Computed values

RbAgBrF (P6̄m2, no. 187); r²SCAN+rVV10; mean electron mass 0.32 m_e
Li₄BaN₂ (I4₁/amd, no. 141); r2SCAN; electron mass (in the ab plane) 0.36 m_e; electron mass (along c) 0.32 m_e
Mn₂PtN (Pmmn, no. 59); r2SCAN; field gradient Vzz (N) 0.83 ×10²¹ V/m²; field gradient's asymmetry (N) 0.96; quadrupole coupling size (N) 0.410 MHz; highest NQR line (N) 0.405 MHz
Sr₂CaPd (Cmcm, no. 63); r2SCAN; volume 37.0 Å³/atom
Y₂FeC₂ (C2/m, no. 12); r2SCAN; elastic constant (C44) 33.1 GPa; elastic constant (C55) 51.0 GPa; elastic constant (C66) 51.4 GPa; elastic constant (C15) 5.9 GPa; elastic constant (C25) -19.0 GPa; elastic constant (C35) 25.5 GPa
NbPt₂Se₃ (P2₁/m, no. 11); r²SCAN+rVV10; mean Bader basin volume (Pt) 19.4 Å³; mean Bader basin volume (Nb) 12.8 Å³; mean Bader basin volume (Se) 25.9 Å³
AgGa₂Br₈ (C2/m, no. 12); r²SCAN+rVV10; calculated least direct gap 0.50 eV
SrMg2Sn2O7 (I4/mmm); r2SCAN; electrons per atom (filled shells, Sn 5s) 0.6; band centre from the valence band top (filled shells, Sn 5s) -6.98 eV; electrons per atom (filled shells, Sn 5p) 0.9; band centre from the valence band top (filled shells, Sn 5p) -4.24 eV; electrons per atom (filled shells, O 2p) 5.2; band centre from the valence band top (filled shells, O 2p) -2.44 eV